Ti$_3$FeTe$_6$ (titanium iron telluride) (#148) was studied in DFT-LDA, where its density of states within about 0.2 eV of the Fermi level equals 0.674 states/eV per atom. Zr$_4$TaC$_5$ (zirconium tantalum carbide) (#87) was studied in DFT-LDA, where its density of states within about 0.2 eV of the Fermi level equals 0.211 states/eV per atom.